Computed values

## orthorhombic cadmium(II) telluride (space group Pbca, No. 61), (0 1 0) surface plane, 4.6 Å slab
DFT-HSE06 results
theoretical minimum direct band gap: 2.993 eV
measured: bulk CdTe (sphalerite, F-43m): band gap = 1.5 eV (at Γ)

## orthorhombic Fe6PdNi5 (space group Cmmm, No. 65), neutral oxygen interstitial, 36-atom simulation cell
GAM results
electronic density of states near the Fermi level (within about 0.4 eV): 0.782 states/eV per atom
spin polarization P close to the Fermi level: -63.58 %
maximum local spin moment: 2.930 Bohr magnetons

## Zr2Zn2GaAl (space group P-6m2), (11-20) surface, 4.3 Å film
DFT-PBEsol results
electronic density of states near the Fermi level (within about 0.2 eV): 1.016 states/eV per atom

## monoclinic Ca2Ge3O8 (space group C2/m, No. 12), (1 1 0) surface plane, 10.3 Å slab
DFT-HSE06 results
electron affinity χ: 2.86 eV

## trigonal RbGeSbBr6 (space group P312, No. 149), (11-20) surface plane, 7.2 Å slab
sX-LDA results
electron affinity χ: 3.76 eV

## monoclinic Sr7CaSb2As2 (space group C2, No. 5), middle dopant–dopant configuration
MS-PBEl results
remark: doubtful: it includes the strain energy of another functional's geometry
pairwise interaction energy ΔE_int (positive = repulsive): -0.013 eV

## monoclinic KLaSiSe4 (space group P21, No. 4), bismuth substituting for silicon, substituted fraction x = 1/4
r²SCAN+rVV10 results
theoretical maximum gap around the Fermi energy: 1.562 eV
theoretical E_gap (HOMO-LUMO): 0.438 eV

## L12 AuCu3 (space group Pm-3m), In substituting for Au, 1 in 8
optB86b-vdW results
electronic density of states near the Fermi level (within about 0.4 eV): 0.305 states/eV per atom

## monoclinic Sc3TeSe (space group P21/m, No. 11), (0 1 0) surface plane, 7.8 Å slab
DFT-HSE06 results
theoretical bandgap energy: 0.00 eV

## trigonal Hf2SnS4Se2 (space group P3m1, No. 156), arsenic substituting for sulfur (site 4 of 4), substituted fraction x = 1/16
DFT (LDA) results
remark: doubtful: the moment doesn't fit the electron count, so bands are partly filled on this k-mesh
net spin magnetisation per cell: 0.718 Bohr magnetons
maximum local spin moment: 0.122 Bohr magnetons

## PdPt2Sb2 (space group R-3m)
DFT-HSE06 results
electronic density of states near the Fermi level (within about 0.4 eV): 0.309 states/eV per atom

## hexagonal Co3Al (space group P-6m2, No. 187), (11-20) surface plane, 5.1 Å slab
DFT-PBEsol results
total magnetic moment per atom: 1.08 μB/atom

## rhombohedral Mg4Au3Bi (space group R-3m, No. 166), neutral carbon interstitial, 32-atom simulation cell
DFT-r2SCAN results
electronic density of states near the Fermi level (within about 0.4 eV): 0.246 states/eV per atom

## hexagonal UHg2 (space group P6/mmm, No. 191), (10-10) surface plane, 17.6 Å slab
PBEsol+SOC results
electronic density of states near the Fermi level (within about 0.2 eV): 1.812 states/eV per atom
maximum local spin moment: 2.797 Bohr magnetons
max. abs. orbital moment on a single atom: 2.089 Bohr magnetons

## orthorhombic Sc3Rh (space group Pnma, No. 62)
DFT-PBEsol results
remark: without LO-TO splitting
ω_max(Γ): 271 1/cm

## hexagonal Nb4InC2P (space group P-6m2, No. 187)
SevenNet-0 (machine-learned potential) results
V/N: 15.0 Å3/atom